Calculated properties

According to optB88-vdW//rev-vdW-DF2, the reaction Ni(Me-amd)2(g) + 3 SiH2I2(g) → NiSi(s) + 2 CH3NC(CH3)NCH2(g) + 2 SiHI3(g) + 3 H2(g) (Me-amd: N,N'-dimethylacetamidinate) (remark: this method missed its lab check, putting depositions too far uphill) has an electronic reaction energy of 0.78 eV, a reaction free energy with each gas at 1 bar (200 °C) of -1.34 eV, a reaction free energy with each gas at 1 bar (300 °C) of -1.70 eV and a reaction free energy with each gas at 1 bar (400 °C) of -2.07 eV.

At the r2SCAN+rVV10//rev-vdW-DF2 level, the reaction IrCl(CO)3(g) + 1/2 [AlI3]2(g) → Ir(s) + AlClI2(g) + 3 CO(g) + 1/2 I2(g) (remark: this method missed its lab check, putting depositions too far uphill) shows an electronic reaction energy of 2.55 eV, a reaction free energy with each gas at 1 bar (200 °C) of 0.34 eV, a reaction free energy with each gas at 1 bar (300 °C) of -0.08 eV and a reaction free energy with each gas at 1 bar (400 °C) of -0.49 eV.

According to optB88-vdW//rev-vdW-DF2, the reaction MoF6(g) + 3 H2O(g) → Mo(s) + 3/2 O2(g) + 6 HF(g) (remark: this method missed its lab check, putting depositions too far uphill) has an electronic reaction energy of 9.03 eV, a reaction free energy with each gas at 1 bar (200 °C) of 6.52 eV, a reaction free energy with each gas at 1 bar (300 °C) of 6.04 eV and a reaction free energy with each gas at 1 bar (400 °C) of 5.55 eV.

At the rev-vdW-DF2 level, the reaction 3 Rh(acac)(CO)2(g) + 8 SiH2I2(g) → Rh3Si4(s) + 4 SiI4(g) + 3 CH3CCH(g) + 3 CH2CO(g) + 6 CO(g) + 13/2 H2(g) + 3 H2O(g) (acac: acetylacetonate) (remark: this method missed its lab check, putting depositions too far uphill) shows an electronic reaction energy of 7.78 eV, a reaction free energy with each gas at 1 bar (200 °C) of -2.41 eV, a reaction free energy with each gas at 1 bar (300 °C) of -4.33 eV and a reaction free energy with each gas at 1 bar (400 °C) of -6.24 eV.

At the rev-vdW-DF2 level, the reaction 179/14 Ni2Si(s) + Ni(dmap)2(g) → 6/7 Ni31Si12(s) + 1/2 Si3N4(s) + SiO2(s) + 4 C(s) + 6 CH4(g) (dmap: 1-dimethylamino-2-propoxide) (remark: this method missed its lab check, putting depositions too far uphill) shows an electronic reaction energy of -9.28 eV, a reaction free energy with each gas at 1 bar (200 °C) of -13.01 eV, a reaction free energy with each gas at 1 bar (300 °C) of -13.67 eV and a reaction free energy with each gas at 1 bar (400 °C) of -14.32 eV.

At the optB88-vdW//rev-vdW-DF2 level, the reaction Rh(acac)3(g) + AlH3(N(CH3)3)(g) → RhAl(s) + N(CH3)3(g) + 3 CH2CCHCCH(g) + 6 H2O(g) (acac: acetylacetonate) (remark: this method missed its lab check, putting depositions too far uphill) shows an electronic reaction energy of 9.65 eV, a reaction free energy with each gas at 1 bar (200 °C) of 2.64 eV, a reaction free energy with each gas at 1 bar (300 °C) of 1.28 eV and a reaction free energy with each gas at 1 bar (400 °C) of -0.07 eV.

According to RPBE//rev-vdW-DF2, the reaction Ru(cymene)(chd)(g) + 32 N2O(g) → Ru(s) + 16 CO2(g) + 11 H2(g) + 32 N2(g) (chd: 1,3-cyclohexadiene, cymene: p-cymene) (remark: this method missed its lab check, putting depositions too far uphill) has an electronic reaction energy of -74.21 eV, a reaction free energy with each gas at 1 bar (200 °C) of -95.07 eV, a reaction free energy with each gas at 1 bar (300 °C) of -98.70 eV and a reaction free energy with each gas at 1 bar (400 °C) of -102.42 eV.

According to rev-vdW-DF2, the reaction Nb(CH3O)5(g) + 2 SiCl4(g) → NbSi2(s) + 5 CO(g) + 7/2 H2(g) + 8 HCl(g) (remark: this method missed its lab check, putting depositions too far uphill) has an electronic reaction energy of 15.51 eV, a reaction free energy with each gas at 1 bar (200 °C) of 4.92 eV, a reaction free energy with each gas at 1 bar (300 °C) of 3.10 eV and a reaction free energy with each gas at 1 bar (400 °C) of 1.27 eV.